First-principles data

C22H28N2O4 (P-1)
functional: r²SCAN+rVV10
gap slope with pressure: -78.7 meV/GPa
theoretical gap slope with log volume: 1.01 eV
theoretical least direct gap slope with log volume: 0.91 eV
hydrostatic bulk modulus: 12.9 GPa

C8H7CoN3OS2 (P-1, #2)
functional: r²SCAN+rVV10
gap slope with pressure: -13.4 meV/GPa
theoretical gap slope with log volume: 0.18 eV
theoretical least direct gap slope with log volume: 0.18 eV
log moment slope with log volume: -0.03
hydrostatic bulk modulus: 13.6 GPa

Gd3ONTe2 (Pnma, #62)
functional: DFT (r2SCAN)
gap slope with pressure: -12.1 meV/GPa
theoretical gap slope with log volume: 0.77 eV
theoretical least direct gap slope with log volume: 0.85 eV
log moment slope with log volume: 0.01
hydrostatic bulk modulus: 63.3 GPa

chalcopyrite cadmium tin phosphide (I-42d, #122)
functional: r²SCAN+rVV10
gap slope with pressure: 72.2 meV/GPa
theoretical gap slope with log volume: -4.88 eV
theoretical least direct gap slope with log volume: -4.88 eV
hydrostatic bulk modulus: 67.6 GPa
expt.: pressure slope of the gap = 73 meV/GPa (300 K, absorption)

SmCs3P2S8 (P2_1/c, #14)
functional: r²SCAN+rVV10
remark: 4f levels left out
gap slope with pressure: -52.2 meV/GPa
theoretical gap slope with log volume: 1.12 eV
theoretical least direct gap slope with log volume: 1.13 eV
hydrostatic bulk modulus: 21.5 GPa

MoPbP2O8 (C2/c, #15)
functional: r²SCAN+U
gap slope with pressure: 6.9 meV/GPa
theoretical gap slope with log volume: -0.52 eV
theoretical least direct gap slope with log volume: -0.55 eV
log moment slope with log volume: 0.21
hydrostatic bulk modulus: 74.7 GPa

Ba4Sb6O19 (I23, #197)
functional: DFT (r2SCAN)
gap slope with pressure: 46.2 meV/GPa
theoretical gap slope with log volume: -4.74 eV
theoretical least direct gap slope with log volume: -4.74 eV
hydrostatic bulk modulus: 103 GPa

C3H4N3ORbS3 (P-1, #2)
functional: r²SCAN+rVV10
gap slope with pressure: -97.8 meV/GPa
theoretical gap slope with log volume: 1.64 eV
theoretical least direct gap slope with log volume: 1.64 eV
hydrostatic bulk modulus: 16.8 GPa

MnMgGe2O6 (C2/c, #15)
functional: r²SCAN+U
gap slope with pressure: -5.7 meV/GPa
theoretical gap slope with log volume: 0.68 eV
theoretical least direct gap slope with log volume: 0.64 eV
log moment slope with log volume: 0.03
hydrostatic bulk modulus: 118 GPa

Mn3MgTe4 (P-4m2, #115)
functional: r²SCAN+rVV10
gap slope with pressure: -61.3 meV/GPa
theoretical gap slope with log volume: 2.54 eV
theoretical least direct gap slope with log volume: 2.00 eV
log moment slope with log volume: 0.20
hydrostatic bulk modulus: 41.4 GPa

GaCd2AgSe4 (I-42m, #121)
functional: r²SCAN+rVV10
gap slope with pressure: 40.8 meV/GPa
theoretical gap slope with log volume: -2.32 eV
theoretical least direct gap slope with log volume: -2.32 eV
hydrostatic bulk modulus: 57.0 GPa

C8H5F3N2 (P3_2, #145)
functional: r²SCAN+rVV10
gap slope with pressure: -117 meV/GPa
theoretical gap slope with log volume: 1.34 eV
theoretical least direct gap slope with log volume: 1.34 eV
hydrostatic bulk modulus: 11.4 GPa

VIrIn7O8 (F-43m, #216)
functional: DFT (r2SCAN)
gap slope with pressure: 36.6 meV/GPa
theoretical gap slope with log volume: -4.81 eV
theoretical least direct gap slope with log volume: -4.76 eV
log moment slope with log volume: 0.08
hydrostatic bulk modulus: 131 GPa

AgScS2 (R3m)
functional: DFT (r2SCAN)
gap slope with pressure: -22.5 meV/GPa
theoretical gap slope with log volume: 1.73 eV
theoretical least direct gap slope with log volume: 2.58 eV
hydrostatic bulk modulus: 77.1 GPa

Ba2Fe2O5 (C2/c)
functional: r²SCAN+U
gap slope with pressure: -10.1 meV/GPa
theoretical gap slope with log volume: 0.78 eV
theoretical least direct gap slope with log volume: 1.23 eV
log moment slope with log volume: 0.11
hydrostatic bulk modulus: 77.1 GPa

CuCs2P (Cmcm, #63)
functional: r²SCAN+rVV10
gap slope with pressure: -73.9 meV/GPa
theoretical gap slope with log volume: 1.66 eV
theoretical least direct gap slope with log volume: 1.32 eV
hydrostatic bulk modulus: 22.5 GPa